crystal  symmetry  case  functional  result
AuF2  No. 64  +1% uniaxial strain parallel to [001]  r2SCAN+D3(BJ)  longest distance from F to its first shell of neighbours 2.088 Å; mean transverse strain -0.385 %
MgBiSbF12  No. 1  biaxially strained by -1.5% in the (001) plane  r2SCAN+D3(BJ)  longest distance from F to its first shell of neighbours 2.070 Å; strain normal to the (001) plane 1.154 %
Ca4TeSeF4  No. 65  -  hybrid DFT (HSE06)  longest distance from F to its first shell of neighbours 2.337 Å
AsPO2F6  No. 2  at a pressure of 8 GPa  r2SCAN+D3(BJ)  longest distance from F to its first shell of neighbours 1.725 Å; change in volume -19.40 %